Computed values

N12 gives TlCu2Bi [Pmmn] an E$_{f}$ of 0.2 eV atom⁻¹.

WC predicts that ordered ZnGePSb$_{0.5}$As$_{0.5}$ [P1] has an E$_{f}$ of -0.1 eV atom⁻¹.

SevenNet-0 (machine-learned potential) gives LaLi$_{2}$InO$_{4}$ [P$\bar{3}$m1] an E$_{f}$ of -2.1 eV atom⁻¹.

PET-OMAD-S (machine-learned potential) gives Ga$_{3}$P$_{2}$As [C2/m] an E$_{f}$ of -0.2 eV atom⁻¹.

SevenNet-0 (machine-learned potential) gives Sc$_{2}$Ag$_{4}$Cu$_{2}$B [I4/mmm] an E$_{f}$ of -0.1 eV atom⁻¹.

DFT-r2SCAN gives Ca$_{3}$In$_{2}$As$_{4}$ [C2/m] an E$_{f}$ of -1.0 eV atom⁻¹.

DFT-r2SCAN gives LiIrTe$_{2}$ [P$\bar{3}$m1] an E$_{f}$ of -0.6 eV atom⁻¹.

OFR2 gives YNbSn [P4/nmm] (remark: doubtful: it includes the strain energy of another functional's geometry) an E$_{f}$ of -0.5 eV atom⁻¹.